compound; space group; system; theory; energy relative to the unstrained cell [meV/atom]; mean in-plane stress, positive in tension [GPa]
BiSb3Te6; Cm; -1% biaxial strain in the (001) plane; PBE+D3(BJ); 1.030; -0.514
HfZrO4; P-4m2; -1.5% biaxial strain in the (001) plane, other dimensions held; DFT (PBE); 9.974; -9.160